1. tetragonal Al2Cr (#141): DFT (PBEsol) average DOS within approximately ±0.4 eV of the Fermi level 0.695 states/eV per atom, spin polarization P close to the Fermi level 30.72 %, Hill shear modulus 76.70 GPa, Young's modulus (Voigt–Reuss–Hill average) 189.0 GPa, C11 200.2 GPa, C12 75.22 GPa
2. Sr2Rh2Ga3 (C2/m), Pd substituting for Rh, 1 in 8: hybrid DFT (HSE06) (remark: doubtful: the cells may differ in a second way, such as a distortion that only some of them made, so their differences needn't come from the stated change) average DOS within approximately ±0.4 eV of the Fermi level 0.321 states/eV per atom
3. cubic Zn3Hf3N (#227): vdW-DF2 average DOS within approximately ±0.4 eV of the Fermi level 0.610 states/eV per atom
4. orthorhombic Ga6Sc4Y2La3 (#22): DFT (PBEsol) average DOS within approximately ±0.4 eV of the Fermi level 1.037 states/eV per atom, formation energy referenced to the I4/mmm phases of LaSc2Ga2 and LaY2Ga2 9.293 meV atom⁻¹
5. trigonal AgRh2Sr6 (#162), Pd(Rh), 25% Pd: DFT (r2SCAN) average DOS within approximately ±0.4 eV of the Fermi level 0.551 states/eV per atom
6. rhombohedral Sc2GeS (#166), As(S), 1 in 7: DFT (PBEsol) average DOS within approximately ±0.4 eV of the Fermi level 0.362 states/eV per atom
7. monoclinic Ti8N3O (#12), neutral N(i), 36-atom cell: DFT (PBEsol) average DOS within approximately ±0.4 eV of the Fermi level 0.640 states/eV per atom
8. Ge2Si5C (P3m1), neutral C-on-Si antisite (site 4 of 5), 32-atom cell: GFN1-xTB (tight binding) average DOS within approximately ±0.4 eV of the Fermi level 0.189 states/eV per atom
9. monoclinic In2Ca5 (#15), neutral In(i), 28-atom cell: DFT (r2SCAN) average DOS within approximately ±0.4 eV of the Fermi level 0.455 states/eV per atom
10. Zr4Pd3PtIn8 (I4/mmm): r²SCAN+SOC average DOS within approximately ±0.4 eV of the Fermi level 0.424 states/eV per atom
11. Nb3MoAl2C2 (P3m1), V substituting for Nb (site 1 of 3), 1 in 12: WC average DOS within approximately ±0.4 eV of the Fermi level 0.417 states/eV per atom
12. monoclinic V6C5 (#12), neutral Va(C) (site 1 of 3), 33-atom cell: hybrid DFT (HSE06) average DOS within approximately ±0.4 eV of the Fermi level 0.335 states/eV per atom
13. monoclinic CoLaBC (#9): DFT (PBEsol) (remark: doubtful: the average over energy may be far from the value at the Fermi level itself, and can even change the other way) average DOS within approximately ±0.4 eV of the Fermi level 0.618 states/eV per atom
14. cubic AlCu4Hf (#216), Ni(Cu), 1 in 16: mBEEF average DOS within approximately ±0.4 eV of the Fermi level 0.381 states/eV per atom
15. BaSrCa2Cu (P2/m), Lu substituting for Ba, 1 in 6: DFT (PBEsol) average DOS within approximately ±0.4 eV of the Fermi level 1.051 states/eV per atom
16. PtAu2 (I4/mmm), Fe substituting for Pt, 1 in 9: optB88-vdW (remark: doubtful) average DOS within approximately ±0.4 eV of the Fermi level 0.541 states/eV per atom, total magnetization of the cell 3.549 μB
17. hexagonal Hf5Ge3N (#193), neutral C(i), 36-atom cell: DFT (PBEsol) average DOS within approximately ±0.4 eV of the Fermi level 0.375 states/eV per atom
18. tetragonal Co4Ir (#139), neutral H(i), 25-atom cell: DFT (r2SCAN) average DOS within approximately ±0.4 eV of the Fermi level 0.963 states/eV per atom, spin polarization P close to the Fermi level -51.91 %, total magnetization of the cell 39.2 μB, max. atomic spin moment ms 1.916 μB
19. tetragonal Ge3C2 (#119): DFT (PBEsol) average DOS within approximately ±0.4 eV of the Fermi level 0.159 states/eV per atom
20. hexagonal SnInAg6 (#187), Sb(Sn), 1 in 6: hybrid DFT (HSE06) average DOS within approximately ±0.4 eV of the Fermi level 0.249 states/eV per atom
21. tetragonal Pd4Sr2PSb3 (#115): DFT (r2SCAN) average DOS within approximately ±0.4 eV of the Fermi level 0.463 states/eV per atom
22. CrB-type NbB (Cmcm), Pd substituting for Nb, 1 in 14: HISS+SOC average DOS within approximately ±0.4 eV of the Fermi level 0.228 states/eV per atom
23. AuBe5-type Pt5U: DFT-LDA average DOS within approximately ±0.4 eV of the Fermi level 1.366 states/eV per atom, spin polarization P close to the Fermi level 36.68 %, max. atomic spin moment ms 0.594 μB
24. D019 WCo3 (P63/mmc), Ga substituting for Co, 16.7% Ga: DFT (r2SCAN) (remark: doubtful) average DOS within approximately ±0.4 eV of the Fermi level 0.728 states/eV per atom, spin polarization P close to the Fermi level -2.06 %, total magnetization of the cell 0.777 μB, max. atomic spin moment ms 1.295 μB
25. orthorhombic FeRuSi (#63), Co(Fe), 8.33% Co: DFT (r2SCAN) average DOS within approximately ±0.4 eV of the Fermi level 0.637 states/eV per atom, spin polarization P close to the Fermi level -44.48 %, total magnetization of the cell 32.01 μB, max. atomic spin moment ms 2.534 μB
26. trigonal W3TaS2Se6 (#156), Bi(S) (site 2 of 2), 1 in 6: HSE06+D3(BJ) average DOS within approximately ±0.4 eV of the Fermi level 0.259 states/eV per atom
27. tetragonal Zn2Co2Ir2TiHf (#115), Ta(Ti), 1 in 4: hybrid DFT (HSE06) average DOS within approximately ±0.4 eV of the Fermi level 0.331 states/eV per atom
28. trigonal Cu7Pt4Rh (#164), Ag(Pt) (site 1 of 2), 25% Ag: DFT-LDA average DOS within approximately ±0.4 eV of the Fermi level 0.524 states/eV per atom
29. monoclinic NbTi4ZrN6 (#10): vdW-DF-cx average DOS within approximately ±0.4 eV of the Fermi level 0.452 states/eV per atom
30. hexagonal Ni2BaSi (#194): DFT-LDA average DOS within approximately ±0.4 eV of the Fermi level 0.717 states/eV per atom
31. tetragonal ordered MgIn0.8Ga0.2 (#123): r²SCAN+rVV10+SOC average DOS within approximately ±0.4 eV of the Fermi level 0.348 states/eV per atom
32. monoclinic Ga5InN5As (#8), neutral v(N) (site 1 of 5), 36-atom cell: DFT-LDA average DOS within approximately ±0.4 eV of the Fermi level 0.112 states/eV per atom